{"compound": "Ta₂Nb₂In intermetallic", "space_group": "C2/m, no. 12", "method": "DFT (r2SCAN)", "Fermi-level density of states [per eV per atom]": 0.89}